r²SCAN predicts that a regular O atom near the interface of amorphous Al2O3 on β-Ga2O3(-201) (1.4 Å into the amorphous Al2O3 from interface 1, total charge +1, reaction: O-H → H on another O, sought towards the channel's middle) (remark: one path at one site in one model; only H's modes are counted; not checked against measurements) has a zero-point correction to the forward barrier (with hydrogen) of -0.142 eV, a zero-point correction to the forward barrier (with deuterium) of -0.100 eV, a zero-point correction to the reverse barrier (with hydrogen) of -0.140 eV, a zero-point correction to the reverse barrier (with deuterium) of -0.099 eV, a zero-point correction to the reaction energy (with hydrogen) of -0.002 eV and a zero-point correction to the reaction energy (with deuterium) of -0.001 eV.

r²SCAN gives an N vacancy near the interface of Si3N4 on the polar faces of GaN (5.1 Å into the amorphous Si3N4 from interface 1, the Ga face, (0001), of GaN against Si3N4, total charge +1, reaction: among the atoms of the N vacancy + H2, a step that breaks Si-N, Si-N and H-H and forms H-Si, N-Si, Si-H, Si-H and Si-N) (remark: one path at one site in one model; a more direct path may be much lower; only H's modes are counted, with one too many at the saddle; not checked against measurements) a zero-point correction to the forward barrier (with hydrogen) of -0.009 eV, a zero-point correction to the forward barrier (with deuterium) of -0.007 eV, a zero-point correction to the reverse barrier (with hydrogen) of -0.104 eV, a zero-point correction to the reverse barrier (with deuterium) of -0.074 eV, a zero-point correction to the reaction energy (with hydrogen) of 0.095 eV and a zero-point correction to the reaction energy (with deuterium) of 0.067 eV.

r²SCAN gives host-network oxygen near the interface of a-InGaZnO4 covered by a-HfO2 (1.8 Å into the amorphous HfO2 from interface 2, total charge +1, reaction: O-H → H on another O, sought towards the channel's middle) (remark: one path at one site in one model; the products have a lower arrangement; only H's modes are counted; not checked against measurements) a zero-point correction to the forward barrier (with hydrogen) of -0.139 eV, a zero-point correction to the forward barrier (with deuterium) of -0.098 eV, a zero-point correction to the reverse barrier (with hydrogen) of -0.138 eV, a zero-point correction to the reverse barrier (with deuterium) of -0.098 eV, a zero-point correction to the reaction energy (with hydrogen) of -0.001 eV and a zero-point correction to the reaction energy (with deuterium) of -0.001 eV.

r²SCAN gives normal Si-Si bond near the interface between Si(001) and SiO2 (0.2 Å into the amorphous SiO2 from interface 2, total charge 0, reaction: Si-Si + H2O → Si-OH + H-Si) (remark: one path at one site in one model; the bonds that change differ from those named; an end point may not be fully relaxed; only H's modes are counted; not checked against measurements) a zero-point correction to the forward barrier (with hydrogen) of -0.179 eV, a zero-point correction to the forward barrier (with deuterium) of -0.127 eV, a zero-point correction to the reverse barrier (with hydrogen) of -0.108 eV, a zero-point correction to the reverse barrier (with deuterium) of -0.077 eV, a zero-point correction to the reaction energy (with hydrogen) of -0.071 eV and a zero-point correction to the reaction energy (with deuterium) of -0.050 eV.

r²SCAN gives a Si dangling bond (two Si and one O back bonds) near the interface of La-doped HfO2/SiO2/Si(001) (0.4 Å into the Si from interface 4, the lower (001) face of Si against SiO2, total charge 0, reaction: Si• + H2 → Si-H + H) (remark: one path at one site in one model; the released atom ends up bonded, not free; only H's modes are counted; the same calculation in HSE06 missed its lab check) a zero-point correction to the forward barrier (with hydrogen) of -0.107 eV, a zero-point correction to the forward barrier (with deuterium) of -0.076 eV, a zero-point correction to the reverse barrier (with hydrogen) of -0.219 eV, a zero-point correction to the reverse barrier (with deuterium) of -0.155 eV, a zero-point correction to the reaction energy (with hydrogen) of 0.112 eV and a zero-point correction to the reaction energy (with deuterium) of 0.079 eV.

r²SCAN gives host-network oxygen near the interface of a-InGaZn4O7 covered by a-HfO2 (0.2 Å into the amorphous HfO2 from interface 1, total charge +1, reaction: O-H → H on another O, sought towards the channel's middle) (remark: one path at one site in one model; only H's modes are counted; not checked against measurements) a zero-point correction to the forward barrier (with hydrogen) of -0.140 eV, a zero-point correction to the forward barrier (with deuterium) of -0.099 eV, a zero-point correction to the reverse barrier (with hydrogen) of -0.148 eV, a zero-point correction to the reverse barrier (with deuterium) of -0.105 eV, a zero-point correction to the reaction energy (with hydrogen) of 0.008 eV and a zero-point correction to the reaction energy (with deuterium) of 0.006 eV.

r²SCAN predicts that a Si dangling bond bonded to two Si atoms and one O atom near the SiO2/strained Si0.75Ge0.25(001) interface, Si0.75Ge0.25 at the in-plane lattice constant of Si (0.7 Å into the Si0.75Ge0.25 from interface 2, total charge 0, reaction: Si-H → H in one of that atom's back bonds) (remark: one path at one site in one model; the end is hardly a minimum; only H's modes are counted, with one too many at the saddle; the same calculation in HSE06 missed its lab check) has a zero-point correction to the forward barrier (with hydrogen) of -0.051 eV, a zero-point correction to the forward barrier (with deuterium) of -0.036 eV, a zero-point correction to the reverse barrier (with hydrogen) of -0.009 eV, a zero-point correction to the reverse barrier (with deuterium) of -0.007 eV, a zero-point correction to the reaction energy (with hydrogen) of -0.041 eV and a zero-point correction to the reaction energy (with deuterium) of -0.029 eV.

r2SCAN+rVV10 predicts that an S vacancy near the a-HfO2/monolayer-WS2 interface (1.5 Å into the monolayer WS2 from interface 1, total charge +2, reaction: H in the S vacancy + H on a nearby anion → the vacancy + H2) (remark: one path at one site in one model; more than one step, with one saddle converged; the products have a lower arrangement; only H's modes are counted; not checked against measurements) has a zero-point correction to the forward barrier (with hydrogen) of -0.106 eV, a zero-point correction to the forward barrier (with deuterium) of -0.075 eV, a zero-point correction to the reverse barrier (with hydrogen) of -0.023 eV, a zero-point correction to the reverse barrier (with deuterium) of -0.016 eV, a zero-point correction to the reaction energy (with hydrogen) of -0.083 eV and a zero-point correction to the reaction energy (with deuterium) of -0.059 eV.

r²SCAN predicts that oxygen vacancy (V_O) close to the interface between amorphous ZrO2 and amorphous Al2O3 (0.9 Å into the amorphous Al2O3 from interface 1, total charge +1, reaction: H in the O vacancy → the vacancy + H on a nearby anion) (remark: one path at one site in one model; the products have a lower arrangement; only H's modes are counted; not checked against measurements) has a zero-point correction to the forward barrier (with hydrogen) of -0.036 eV, a zero-point correction to the forward barrier (with deuterium) of -0.025 eV, a zero-point correction to the reverse barrier (with hydrogen) of -0.162 eV, a zero-point correction to the reverse barrier (with deuterium) of -0.115 eV, a zero-point correction to the reaction energy (with hydrogen) of 0.126 eV and a zero-point correction to the reaction energy (with deuterium) of 0.089 eV.

r²SCAN gives a Ga DB (As_2O back-bonded) near Al2O3/In0.5Ga0.5As(001) with cation termination (0.5 Å into the In0.5Ga0.5As from interface 1, the upper cation-terminated (001) face of In0.5Ga0.5As against Al2O3, total charge +1, reaction: Ga-H + H in a bond of the channel → bare Ga + H2) (remark: one path at one site in one model; the bonds that change differ from those named; the reactants have a lower arrangement; the products have a lower arrangement; only H's modes are counted; not checked against measurements) a zero-point correction to the forward barrier (with hydrogen) of -0.047 eV, a zero-point correction to the forward barrier (with deuterium) of -0.033 eV, a zero-point correction to the reverse barrier (with hydrogen) of -0.024 eV, a zero-point correction to the reverse barrier (with deuterium) of -0.017 eV, a zero-point correction to the reaction energy (with hydrogen) of -0.022 eV and a zero-point correction to the reaction energy (with deuterium) of -0.016 eV.

r²SCAN gives a Si dangling bond (three C back-bonds) near the nitrided SiO2/4H-SiC(0001) and (000-1) interfaces (0.7 Å into the 4H-SiC from interface 1, the Si face, (0001), of 4H-SiC against nitrided SiO2, total charge +1, reaction: Si-H + H in a bond of the channel → bare Si + H2) (remark: one path at one site in one model; the bonds that change differ from those named; only H's modes are counted; the same calculation in HSE06 missed its lab check) a zero-point correction to the forward barrier (with hydrogen) of -0.099 eV, a zero-point correction to the forward barrier (with deuterium) of -0.070 eV, a zero-point correction to the reverse barrier (with hydrogen) of -0.002 eV, a zero-point correction to the reverse barrier (with deuterium) of -0.002 eV, a zero-point correction to the reaction energy (with hydrogen) of -0.097 eV and a zero-point correction to the reaction energy (with deuterium) of -0.068 eV.

r²SCAN gives oxygen vacancy (V_O) close to the interface between amorphous Al2O3 and amorphous InGa3Zn2O8 (6.7 Å into the amorphous InGa3Zn2O8 from interface 2, total charge +2, reaction: H in the O vacancy + H on a nearby anion → the vacancy + H2) (remark: one path at one site in one model; the reactants have a lower arrangement; only H's modes are counted; not checked against measurements) a zero-point correction to the forward barrier (with hydrogen) of -0.150 eV, a zero-point correction to the forward barrier (with deuterium) of -0.106 eV, a zero-point correction to the reverse barrier (with hydrogen) of -0.018 eV, a zero-point correction to the reverse barrier (with deuterium) of -0.013 eV, a zero-point correction to the reaction energy (with hydrogen) of -0.132 eV and a zero-point correction to the reaction energy (with deuterium) of -0.093 eV.

r²SCAN gives a Ge dangling bond bonded to two Si atoms and one Ge atom near the interface between SiO2 and fully relaxed Si0.5Ge0.5(001) (0.9 Å into the Si0.5Ge0.5 from interface 1, total charge +1, reaction: Ge-H + H in a bond of the channel → bare Ge + H2) (remark: one path at one site in one model; only H's modes are counted; the same calculation in HSE06 missed its lab check) a zero-point correction to the forward barrier (with hydrogen) of -0.129 eV, a zero-point correction to the forward barrier (with deuterium) of -0.091 eV, a zero-point correction to the reverse barrier (with hydrogen) of -0.090 eV, a zero-point correction to the reverse barrier (with deuterium) of -0.064 eV, a zero-point correction to the reaction energy (with hydrogen) of -0.039 eV and a zero-point correction to the reaction energy (with deuterium) of -0.028 eV.

r²SCAN gives an N dangling bond (backed by two Si) near the interface of Si4O5N2 on Si(001) (4.6 Å into the amorphous Si4O5N2 from interface 2, total charge 0, reaction: N-H + H′2 → N-H′ + HH′) (remark: one path at one site in one model; the reactants have a lower arrangement; only H's modes are counted; not checked against measurements) a zero-point correction to the forward barrier (with hydrogen) of -0.072 eV, a zero-point correction to the forward barrier (with deuterium) of -0.051 eV, a zero-point correction to the reverse barrier (with hydrogen) of -0.072 eV, a zero-point correction to the reverse barrier (with deuterium) of -0.051 eV, a zero-point correction to the reaction energy (with hydrogen) of -0.001 eV and a zero-point correction to the reaction energy (with deuterium) of 0.000 eV.

r²SCAN gives an O vacancy in the near-interface region of crystalline monoclinic HfO2(001) on amorphous SiO2 (6.0 Å into the amorphous SiO2 from interface 1, total charge 0, reaction: Si-Si + a free H atom → Si• + H-Si, or a bridge of H) (remark: one path at one site in one model; only H's modes are counted; not checked against measurements) a zero-point correction to the forward barrier (with hydrogen) of 0.010 eV, a zero-point correction to the forward barrier (with deuterium) of 0.007 eV, a zero-point correction to the reverse barrier (with hydrogen) of -0.194 eV, a zero-point correction to the reverse barrier (with deuterium) of -0.137 eV, a zero-point correction to the reaction energy (with hydrogen) of 0.204 eV and a zero-point correction to the reaction energy (with deuterium) of 0.144 eV.

r²SCAN gives an O vacancy near the interfaces of Hf0.5Zr0.5O2 over SiO2 on Si(001) (0.1 Å into the amorphous Hf0.5Zr0.5O2 from interface 2, the first interface of SiO2 with Hf0.5Zr0.5O2, total charge +1, reaction: H in the O vacancy → the vacancy + H on a nearby anion) (remark: one path at one site in one model; the products have a lower arrangement; only H's modes are counted, with one too many at the saddle; not checked against measurements) a zero-point correction to the forward barrier (with hydrogen) of -0.028 eV, a zero-point correction to the forward barrier (with deuterium) of -0.020 eV, a zero-point correction to the reverse barrier (with hydrogen) of -0.101 eV, a zero-point correction to the reverse barrier (with deuterium) of -0.071 eV, a zero-point correction to the reaction energy (with hydrogen) of 0.073 eV and a zero-point correction to the reaction energy (with deuterium) of 0.052 eV.

r²SCAN gives host-network oxygen near the interface of a-InGaZnO4 covered by a-SiO2 (4.3 Å into the amorphous InGaZnO4 from interface 2, total charge +1, reaction: O-H → H on another O, sought towards the channel's middle) (remark: one path at one site in one model; the products have a lower arrangement; only H's modes are counted; not checked against measurements) a zero-point correction to the forward barrier (with hydrogen) of -0.138 eV, a zero-point correction to the forward barrier (with deuterium) of -0.098 eV, a zero-point correction to the reverse barrier (with hydrogen) of -0.131 eV, a zero-point correction to the reverse barrier (with deuterium) of -0.092 eV, a zero-point correction to the reaction energy (with hydrogen) of -0.008 eV and a zero-point correction to the reaction energy (with deuterium) of -0.005 eV.

r²SCAN predicts that a Si dangling bond (back-bonded to two Ge and one Si) near the HfO2/SiO2/Si0.75Ge0.25(001) interface with Si0.75Ge0.25 strained to Si (0.6 Å into the Si0.75Ge0.25 from interface 4, the lower (001) face of Si0.75Ge0.25 against SiO2, total charge 0, reaction: Si• + NH3 → Si-NH2 + H) (remark: one path at one site in one model; the bonds that change differ from those named; the released atom ends up bonded, not free; only H's modes are counted; not checked against measurements) has a zero-point correction to the forward barrier (with hydrogen) of -0.237 eV, a zero-point correction to the forward barrier (with deuterium) of -0.167 eV, a zero-point correction to the reverse barrier (with hydrogen) of -0.061 eV, a zero-point correction to the reverse barrier (with deuterium) of -0.043 eV, a zero-point correction to the reaction energy (with hydrogen) of -0.176 eV and a zero-point correction to the reaction energy (with deuterium) of -0.124 eV.

r²SCAN predicts that a Si dangling bond back-bonded to three Si atoms near the Si2N2O/Si(001) interface (1.0 Å into the Si from interface 2, total charge +1, reaction: Si-H → bare Si + H in a nearby bond) (remark: one path at one site in one model; the products have a lower arrangement; only H's modes are counted; the same calculation in HSE06 missed its lab check) has a zero-point correction to the forward barrier (with hydrogen) of -0.069 eV, a zero-point correction to the forward barrier (with deuterium) of -0.049 eV, a zero-point correction to the reverse barrier (with hydrogen) of -0.054 eV, a zero-point correction to the reverse barrier (with deuterium) of -0.038 eV, a zero-point correction to the reaction energy (with hydrogen) of -0.015 eV and a zero-point correction to the reaction energy (with deuterium) of -0.011 eV.

r²SCAN predicts that oxygen vacancy (V_O) close to the interface between amorphous Al2O3 and amorphous InGaZnO4 (1.6 Å into the amorphous InGaZnO4 from interface 2, total charge 0, reaction: the O vacancy + H2 → 2 H on its cations) (remark: one path at one site in one model; only H's modes are counted; not checked against measurements) has a zero-point correction to the forward barrier (with hydrogen) of -0.119 eV, a zero-point correction to the forward barrier (with deuterium) of -0.085 eV, a zero-point correction to the reverse barrier (with hydrogen) of -0.074 eV, a zero-point correction to the reverse barrier (with deuterium) of -0.052 eV, a zero-point correction to the reaction energy (with hydrogen) of -0.046 eV and a zero-point correction to the reaction energy (with deuterium) of -0.032 eV.

r²SCAN predicts that a Ga dangling bond (two As and one O neighbours) near the interface of Al2O3 on Ga-terminated GaAs(001) (0.8 Å into the GaAs from interface 1, the upper cation-terminated (001) face of GaAs against Al2O3, total charge +1, reaction: Ga-H + H on an anion → bare Ga + H2) (remark: one path at one site in one model; only H's modes are counted, with one too many at the saddle; not checked against measurements) has a zero-point correction to the forward barrier (with hydrogen) of -0.090 eV, a zero-point correction to the forward barrier (with deuterium) of -0.064 eV, a zero-point correction to the reverse barrier (with hydrogen) of 0.017 eV, a zero-point correction to the reverse barrier (with deuterium) of 0.012 eV, a zero-point correction to the reaction energy (with hydrogen) of -0.107 eV and a zero-point correction to the reaction energy (with deuterium) of -0.076 eV.

r²SCAN predicts that a regular O atom near the interface of amorphous HfO2 on amorphous In2O3 (4.2 Å into the amorphous In2O3 from interface 2, total charge +1, reaction: O-H → H on another O, sought towards the channel's middle) (remark: one path at one site in one model; an end point may not be fully relaxed; may include a change elsewhere in the stack; the path dips below its end; the reactants have a lower arrangement; only H's modes are counted; not checked against measurements) has a zero-point correction to the forward barrier (with hydrogen) of -0.136 eV, a zero-point correction to the forward barrier (with deuterium) of -0.097 eV, a zero-point correction to the reverse barrier (with hydrogen) of -0.139 eV, a zero-point correction to the reverse barrier (with deuterium) of -0.098 eV, a zero-point correction to the reaction energy (with hydrogen) of 0.003 eV and a zero-point correction to the reaction energy (with deuterium) of 0.002 eV.

r²SCAN predicts that a Ga dangling bond (backed by three N) near the interface of Al2O3 on Al0.25Ga0.75N(0001) (0.9 Å into the Al0.25Ga0.75N from interface 1, the Ga face, (0001), of Al0.25Ga0.75N against Al2O3, total charge 0, reaction: Ga• + HF → Ga-F + H) (remark: one path at one site in one model; the released atom ends up bonded, not free; the reactants have a lower arrangement; only H's modes are counted; not checked against measurements) has a zero-point correction to the forward barrier (with hydrogen) of -0.183 eV, a zero-point correction to the forward barrier (with deuterium) of -0.129 eV, a zero-point correction to the reverse barrier (with hydrogen) of -0.010 eV, a zero-point correction to the reverse barrier (with deuterium) of -0.007 eV, a zero-point correction to the reaction energy (with hydrogen) of -0.173 eV and a zero-point correction to the reaction energy (with deuterium) of -0.122 eV.

r²SCAN gives oxygen vacancy (V_O) close to the interface between amorphous Hf0.5Zr0.5O2 and amorphous SiO2 (1.2 Å into the amorphous Hf0.5Zr0.5O2 from interface 1, total charge +1, reaction: H in the O vacancy → the vacancy + H on a nearby anion) (remark: one path at one site in one model; only H's modes are counted; not checked against measurements) a zero-point correction to the forward barrier (with hydrogen) of 0.028 eV, a zero-point correction to the forward barrier (with deuterium) of 0.020 eV, a zero-point correction to the reverse barrier (with hydrogen) of -0.074 eV, a zero-point correction to the reverse barrier (with deuterium) of -0.053 eV, a zero-point correction to the reaction energy (with hydrogen) of 0.102 eV and a zero-point correction to the reaction energy (with deuterium) of 0.072 eV.

r²SCAN gives an O vacancy near the interface of amorphous HfO2 on amorphous In3GaZn2O8 (2.0 Å into the amorphous HfO2 from interface 1, total charge +2, reaction: H in the O vacancy + H on a nearby anion → the vacancy + H2) (remark: one path at one site in one model; only H's modes are counted; not checked against measurements) a zero-point correction to the forward barrier (with hydrogen) of -0.058 eV, a zero-point correction to the forward barrier (with deuterium) of -0.041 eV, a zero-point correction to the reverse barrier (with hydrogen) of -0.036 eV, a zero-point correction to the reverse barrier (with deuterium) of -0.026 eV, a zero-point correction to the reaction energy (with hydrogen) of -0.022 eV and a zero-point correction to the reaction energy (with deuterium) of -0.016 eV.

r²SCAN gives Ge_2O≡Ge dangling bond near the Ge(001)/SiO2 interface (0.6 Å into the Ge from interface 1, total charge +1, reaction: Ge-H + H in a bond of the channel → bare Ge + H2) (remark: one path at one site in one model; an end point may not be fully relaxed; the path dips below its end; only H's modes are counted, with one too many at the saddle; not checked against measurements) a zero-point correction to the forward barrier (with hydrogen) of -0.096 eV, a zero-point correction to the forward barrier (with deuterium) of -0.068 eV, a zero-point correction to the reverse barrier (with hydrogen) of -0.094 eV, a zero-point correction to the reverse barrier (with deuterium) of -0.066 eV, a zero-point correction to the reaction energy (with hydrogen) of -0.002 eV and a zero-point correction to the reaction energy (with deuterium) of -0.001 eV.

r²SCAN predicts that oxygen vacancy (V_O) close to the interface between amorphous HfO2 and amorphous InGa3Zn2O8 (6.3 Å into the amorphous InGa3Zn2O8 from interface 2, total charge +1, reaction: H in the O vacancy → the vacancy + H on a nearby anion) (remark: one path at one site in one model; only H's modes are counted; not checked against measurements) has a zero-point correction to the forward barrier (with hydrogen) of -0.066 eV, a zero-point correction to the forward barrier (with deuterium) of -0.047 eV, a zero-point correction to the reverse barrier (with hydrogen) of -0.181 eV, a zero-point correction to the reverse barrier (with deuterium) of -0.128 eV, a zero-point correction to the reaction energy (with hydrogen) of 0.115 eV and a zero-point correction to the reaction energy (with deuterium) of 0.081 eV.

r²SCAN gives a Si DB backed by three N atoms near the interface of Si3N4 with the polar faces of Al0.25Ga0.75N (1.0 Å into the amorphous Si3N4 from interface 2, the N face, (000-1), of Al0.25Ga0.75N against Si3N4, total charge 0, reaction: Si• + H2 → Si-H + H) (remark: one path at one site in one model; the products have a lower arrangement; only H's modes are counted; not checked against measurements) a zero-point correction to the forward barrier (with hydrogen) of -0.150 eV, a zero-point correction to the forward barrier (with deuterium) of -0.106 eV, a zero-point correction to the reverse barrier (with hydrogen) of -0.060 eV, a zero-point correction to the reverse barrier (with deuterium) of -0.042 eV, a zero-point correction to the reaction energy (with hydrogen) of -0.091 eV and a zero-point correction to the reaction energy (with deuterium) of -0.064 eV.

r²SCAN predicts that oxygen vacancy (V_O) close to the interface between amorphous Al2O3 and amorphous InGaZn4O7 (1.3 Å into the amorphous Al2O3 from interface 2, total charge +2, reaction: H in the O vacancy + H on a nearby anion → the vacancy + H2) (remark: one path at one site in one model; may include a change elsewhere in the stack; the reactants have a lower arrangement; only H's modes are counted; not checked against measurements) has a zero-point correction to the forward barrier (with hydrogen) of -0.139 eV, a zero-point correction to the forward barrier (with deuterium) of -0.099 eV, a zero-point correction to the reverse barrier (with hydrogen) of -0.057 eV, a zero-point correction to the reverse barrier (with deuterium) of -0.040 eV, a zero-point correction to the reaction energy (with hydrogen) of -0.083 eV and a zero-point correction to the reaction energy (with deuterium) of -0.058 eV.

r²SCAN gives an N vacancy near the interface of Al2O3 on GaN(0001) (4.1 Å into the GaN from interface 1, the Ga face, (0001), of GaN against Al2O3, total charge +2, reaction: H in the N vacancy → the vacancy + H on a nearby anion) (remark: one path at one site in one model; the products have a lower arrangement; only H's modes are counted; not checked against measurements) a zero-point correction to the forward barrier (with hydrogen) of 0.000 eV, a zero-point correction to the forward barrier (with deuterium) of 0.000 eV, a zero-point correction to the reverse barrier (with hydrogen) of -0.163 eV, a zero-point correction to the reverse barrier (with deuterium) of -0.115 eV, a zero-point correction to the reaction energy (with hydrogen) of 0.163 eV and a zero-point correction to the reaction energy (with deuterium) of 0.115 eV.

r²SCAN predicts that an N vacancy near the interface of Si3N4 on Si(001) (0.3 Å into the amorphous Si3N4 from interface 1, total charge +1, reaction: among the atoms of the N vacancy + H2, a step that breaks H-H and forms Si-H, Si-N and Si-H) (remark: one path at one site in one model; a more direct path may be much lower; only H's modes are counted; not checked against measurements) has a zero-point correction to the forward barrier (with hydrogen) of -0.024 eV, a zero-point correction to the forward barrier (with deuterium) of -0.017 eV, a zero-point correction to the reverse barrier (with hydrogen) of -0.094 eV, a zero-point correction to the reverse barrier (with deuterium) of -0.067 eV, a zero-point correction to the reaction energy (with hydrogen) of 0.070 eV and a zero-point correction to the reaction energy (with deuterium) of 0.049 eV.

r²SCAN predicts that an O vacancy near the interface of amorphous Al2O3 on amorphous In3GaZn2O8 (2.6 Å into the amorphous In3GaZn2O8 from interface 1, total charge +1, reaction: H in the O vacancy → the vacancy + H on a nearby anion) (remark: one path at one site in one model; an end point may not be fully relaxed; may include a change elsewhere in the stack; more than one step, with one saddle converged; the path dips below its end; the products have a lower arrangement; only H's modes are counted; not checked against measurements) has a zero-point correction to the forward barrier (with hydrogen) of -0.039 eV, a zero-point correction to the forward barrier (with deuterium) of -0.027 eV, a zero-point correction to the reverse barrier (with hydrogen) of -0.187 eV, a zero-point correction to the reverse barrier (with deuterium) of -0.132 eV, a zero-point correction to the reaction energy (with hydrogen) of 0.149 eV and a zero-point correction to the reaction energy (with deuterium) of 0.105 eV.